- gadolinium hexaboride (space group Pm-3m, cubic): r²SCAN+rVV10 energy of formation -0.5 eV/atom